Calculated properties

RPBE//rev-vdW-DF2 run on the reaction Ir(C2H4)2(Cp)* → Ir(cyclo[CCHCHCHCH])(C2H4)2* + H* on Ir(211) precovered with 1.6 (Cp) per nm², 1.82 nm² cell (remark: an adsorbate's ring lies on the surface, and has nearly left its metal; the reactant is unbound in this method, so this means little) finished: forward activation barrier from the adsorbed reactant = 0.51 eV
RPBE//rev-vdW-DF2 run on reaction Ni(iPr-dad)2* → Ni(iPr-dad)* + iPr-dad* on Al/Ni-terminated NiAl(110) precovered with 7.3 CH3 per nm², 1.64 nm² cell, iPr-dad: 1,4-diisopropyl-1,4-diazabutadiene (remark: the reactant is unbound in this method, so this means little) finished: forward activation barrier from the adsorbed reactant = 2.28 eV
optB88-vdW//rev-vdW-DF2 run on cyclo[CH(O)CHCH2CH2CHCH]* + * → cyclo[CH(O)CHCHCH2CHCH]* + H* over Rh(100) (remark: the same calculation in rev-vdW-DF2 missed its lab check) finished: forward activation barrier from the adsorbed reactant = 0.24 eV
optB88-vdW//rev-vdW-DF2 run on the reaction HCOOH* → COOH* + H* on Ru(0001) precovered with 1.9 chd per nm², 1.59 nm² cell, chd: 1,3-cyclohexadiene (remark: the same calculation in rev-vdW-DF2 missed its lab check on clean surfaces' barriers) finished: forward activation barrier from the adsorbed reactant = 0.37 eV, reverse activation barrier from the separately adsorbed products = 0.93 eV
RPBE//rev-vdW-DF2 run on H loss from cyclo[C(CC)CHCHCHCH]* to the surface, giving cyclo[C(CC)CCHCHCH]* + H*, on Al/Ru-terminated RuAl(110) finished: forward activation barrier from the adsorbed reactant = 0.54 eV
rev-vdW-DF2 run on *MoF6 → *MoF5 + *F on Mo(321) predosed with silicon to 5.4 atoms nm⁻², surface cell area 1.11 nm² (remark: this method missed its lab check on clean surfaces' barriers; further bonds break past the saddle) finished: forward activation barrier from the adsorbed reactant = 0.36 eV, E_TS − E(gas-phase reactant) = -1.65 eV
r2SCAN+rVV10//rev-vdW-DF2 run on Si2H6* → SiH3SiH2* + H* elementary reaction on Si-terminated CoSi2 ((111) facet) with 4.0 cyclopentadienyl groups per nm² preadsorbed, surface cell area 1.49 nm² (remark: the same calculation in rev-vdW-DF2 missed its lab check on clean surfaces' barriers; the layer has a lower arrangement that the search missed) finished: forward activation barrier from the adsorbed reactant = 1.03 eV, E_TS − E(gas-phase reactant) = 0.62 eV
optB88-vdW//rev-vdW-DF2 run on reaction Cu(P(CH3)3)(acac)* → Cu(CH3C(O)CHC(CH2)O)(P(CH3)3)* + H* on Al-terminated θ-CuAl2(001) precovered with 2.7 CH3CH(CH2)CH3 per nm², 1.83 nm² cell, acac: acetylacetonate (remark: the same calculation in rev-vdW-DF2 missed its lab check on clean surfaces' barriers; the surface itself rearranges; a bond is so stretched that an adsorbate may be little more than its pieces; the layer rearranges into a higher form than its reference, and a lower one may exist; an adsorbed state may be short-lived; it may split as it lands; the search may have missed a lower arrangement of the layer) finished: forward activation barrier from the adsorbed reactant = 1.82 eV
RPBE//rev-vdW-DF2 run on bond scission of adsorbed Ni(CH2CHCH2)(CH2CHCH) that gives Ni(CH2CHCH2)* and CH2CHCH* on the Al-terminated (10-11) surface of Ni2Al3 (remark: the saddle has no imaginary mode on a rigid slab; the barrier may be far too high, as the path may not begin at the reactant's lowest pose) finished: forward activation barrier from the adsorbed reactant = 0.46 eV